HSE gives diffusion of the Ge interstitial or interstitialcy along the Σ19 (331)[1-10] symmetric tilt grain boundary in diamond-cubic Si (charge 0) (remark: not checked against measurements) a defect segregation energy E_seg, referenced to the same defect in bulk silicon (negative if bound) of -1.57 eV.